crystal & symmetry & system & theory & remark & result \\
\hline
K2S & Pnma & - & DFT-HSE06 & - & computed E$_{gap}$ 3.34 eV \\
rhombohedral Cs$_2$Ge$_2$O$_3$ & R$\bar{3}$m & - & GAM & - & harmonic mean of the directional hole effective masses 0.287 m_0; Hill-averaged shear modulus G$_H$ 16.87 GPa; modulus of elasticity (Hill average) 40.79 GPa; C$_{11}$ 82.98 GPa; C$_{12}$ 20.54 GPa \\
monoclinic ordered Ga$_2$Se$_{2.5}$S$_{0.5}$ & Cm & - & vdW-DF3-opt1 & - & mixing energy relative to Ga$_2$S$_3$ and Ga$_2$Se$_3$ in the Cmc21 structure 5.039 meV/atom \\
Sn5SiGe2 & Cm & - & PET-MAD-S 1.6 (machine-learned potential) & - & formation energy 0.08 eV/atom \\
hexagonal C$_2$SbSiTi$_4$ & P$\bar{6}$m2 & - & SevenNet-l3i5 (machine-learned potential) & - & C$_{44}$ 65.48 GPa; Voigt-Reuss-Hill Poisson ratio ν$_{VRH}$ 0.305; polycrystalline longitudinal sound velocity 6.510 km s⁻¹; transverse sound velocity v$_t$ of the polycrystalline aggregate 3.447 km s⁻¹; Debye characteristic temperature from elastic data 475.6 K \\
β-Ga2O3 & C2/m & -1% uniaxial strain along [010] & GFN1-xTB (tight binding) & - & energy relative to the unstrained structure 0.610 meV/atom; applied uniaxial stress (σ > 0 for tension) -1.701 GPa \\
Cd2HgSSe2 & P1 & - & Stillinger-Weber (force field) & - & Hill-averaged shear modulus G$_H$ 29.22 GPa; modulus of elasticity (Hill average) 74.66 GPa; maximum phonon frequency at Γ (simulation cell) 352.8 1/cm; mixing energy relative to Cd$_3$SSe$_2$ and Hg$_3$SSe$_2$ in the Cc structure 0.985 meV/atom; Voigt-Reuss-Hill Poisson ratio ν$_{VRH}$ 0.278; polycrystalline longitudinal sound velocity 3.867 km s⁻¹ \\
tetragonal CdK$_2$S$_4$Sn & I$\bar{4}$ & - & PET-OMat-S+D3(BJ) (machine-learned potential) & doubtful: the cell is unstable against strain in DFT & C$_{11}$ 60.54 GPa; C$_{12}$ 22.00 GPa; C$_{13}$ 18.94 GPa; C$_{33}$ 21.75 GPa; C$_{44}$ 9.62 GPa \\
cubic Rh$_3$Sb & Pm$\bar{3}$m & ε$_{biax}$ = +1.2% in the (001) plane & DFT-PBEsol & - & lowest Γ-point phonon frequency excluding acoustic modes (imaginary reported as negative) 113.2 1/cm \\
monoclinic Co$_4$PdPt & P2/m & - & N12 & - & mean atomic volume 12.2 Å3/atom \\
tetragonal Cr$_7$Mo & I4/mmm & - & DFT-PBEsol & without LO-TO splitting & highest optical phonon frequency at Γ 325 1/cm \\
Sn6SSeTe4 & P3m1 & - & rVV10 & - & mean atomic volume 31.6 Å3/atom \\